{"formula": "AlSb (F-43m) with Mg on 6.25% of the Al sites (1.1×10²¹ cm⁻³)", "case": "periodic array of neutral dopants, at the undoped r2SCAN+rVV10 lattice, no spin-orbit coupling", "xc": "TASK on r2SCAN geometries", "remark": "not checked against measurements", "rigid-band E_V − E_F of the undoped host at the same hole density [eV]": 0.283, "electronic density of states at E_F from the undoped band structure, held rigid with the same number of valence band holes [per eV per cm³]": 5.9e+21}
{"formula": "antimony-doped 2H-MoS2 (P63/mmc) at a doping level of 3.7×10²⁰ atoms/cm³ (1% S-site substitution)", "case": "bulk layered material, ordered neutral dopants, lattice constants fixed at pristine r2SCAN+rVV10 values, SOC neglected", "xc": "TASK on r2SCAN+rVV10 geometries", "remark": "not checked against measurements", "energy difference between the valence band edge and the Fermi level (E_v − E_F) [eV]": 0.231, "E_CBM − E_F [eV]": 1.411}
{"formula": "GaAlAs2 (P-4m2) with Zn on 6.25% of the Ga sites (6.8×10²⁰ cm⁻³)", "case": "ordered alloy, periodic array of neutral dopants, at the undoped r2SCAN lattice, no spin-orbit coupling", "xc": "LAK on r2SCAN geometries", "remark": "not checked against measurements", "Fermi energy measured down from the top of the valence band in the dopant-free host with as many holes and a uniform neutralizing background [eV]": 0.185}
{"formula": "AlSb (F-43m) with C on 3.12% of the Sb sites (5.4×10²⁰ cm⁻³)", "case": "periodic array of neutral dopants, at the undoped r2SCAN+rVV10 lattice, no spin-orbit coupling", "xc": "TASK on r2SCAN geometries", "remark": "not checked against measurements", "Fermi energy measured down from the top of the valence band in the dopant-free host with as many holes and a uniform neutralizing background [eV]": 0.181}
{"formula": "cubic BN (F-43m) containing 5.3×10²¹ cm⁻³ substitutional Be on B sites (6.25% site fraction)", "case": "periodic neutral impurities, r2SCAN lattice of the undoped host, spin-orbit coupling neglected", "xc": "HSE06 on r2SCAN geometries", "remark": "not checked against measurements", "rigid-band E_V − E_F of the undoped host at the same hole density [eV]": 0.521, "electronic density of states at E_F from the undoped band structure, held rigid with the same number of valence band holes [per eV per cm³]": 1.6e+22}
{"formula": "InSb (F-43m) with Ca on 3.12% of the In sites (4.5×10²⁰ cm⁻³)", "case": "periodic array of neutral dopants, at the undoped r2SCAN+rVV10 lattice, no spin-orbit coupling", "xc": "TASK on r2SCAN geometries", "remark": "not checked against measurements", "rigid-band E_V − E_F of the undoped host at the same hole density [eV]": 0.210, "electronic density of states at E_F from the undoped band structure, held rigid with the same number of valence band holes [per eV per cm³]": 3.4e+21}
{"formula": "SiGe (F-43m) with Be on 6.25% of the Si sites (1.5×10²¹ cm⁻³)", "case": "ordered alloy, periodic array of neutral dopants, at the undoped r2SCAN lattice, no spin-orbit coupling", "xc": "HSE06 on r2SCAN geometries", "remark": "not checked against measurements; the Fermi level is uncertain", "energy difference between the valence band edge and the Fermi level (E_v − E_F) [eV]": 0.723, "E_CBM − E_F [eV]": 1.641}
{"formula": "AlP (F-43m) with 6.25% of the Al atoms replaced by Mg (1.5×10²¹ cm⁻³)", "case": "periodic neutral impurities, r2SCAN lattice of the undoped host, spin-orbit coupling neglected", "xc": "LAK on r2SCAN geometries", "remark": "not checked against measurements", "Fermi energy measured down from the top of the valence band in the dopant-free host with as many holes and a uniform neutralizing background [eV]": 0.205}
{"formula": "SiGe (F-43m) with 6.25% of the Ge atoms replaced by Mg (1.5×10²¹ cm⁻³)", "case": "ordered alloy phase, periodic dopants in the neutral charge state, undoped r2SCAN lattice vectors, spin-orbit effects omitted", "xc": "TASK on r2SCAN geometries", "remark": "not checked against measurements", "rigid-band E_V − E_F of the undoped host at the same hole density [eV]": 0.744, "electronic density of states at E_F from the undoped band structure, held rigid with the same number of valence band holes [per eV per cm³]": 7e+21}
{"formula": "ZnTe (F-43m) with 6.25% of the Zn atoms replaced by Li (1.1×10²¹ cm⁻³)", "case": "regular array of uncharged dopant atoms, r2SCAN+rVV10-optimized cell of the undoped host, spin-orbit effects omitted", "xc": "HSE06 on r2SCAN geometries", "remark": "not checked against measurements", "energy difference between the valence band edge and the Fermi level (E_v − E_F) [eV]": 0.244, "E_CBM − E_F [eV]": 2.592}
{"formula": "BP:C (F-43m, N_C = 6.7×10²⁰ cm⁻³, 1.56% of P sites)", "case": "periodic neutral impurities, r2SCAN lattice of the undoped host, spin-orbit coupling neglected", "xc": "r2SCAN", "remark": "not checked against measurements", "energy difference between the valence band edge and the Fermi level (E_v − E_F) [eV]": 0.226, "E_CBM − E_F [eV]": 1.622}
{"formula": "Be-doped InAlP2 (P-4m2, 3.12% of In sites substituted, 3.4×10²⁰ cm⁻³)", "case": "ordered alloy phase, periodic dopants in the neutral charge state, undoped r2SCAN lattice vectors, spin-orbit effects omitted", "xc": "TASK on r2SCAN geometries", "remark": "not checked against measurements", "Fermi energy measured down from the top of the valence band in the dopant-free host with as many holes and a uniform neutralizing background [eV]": 0.155}